an O vacancy near the interface of Al2O3 on As-terminated In0.5Ga0.5As(001), 5.2 Å into the amorphous Al2O3 from interface 1, the upper As-terminated (001) face of In0.5Ga0.5As against Al2O3 by r2SCAN meta-GGA (remark: one site in one model; shallow levels aren't counted; a lower structure may be missing) -> stable charge across the gap of In0.5Ga0.5As 2 e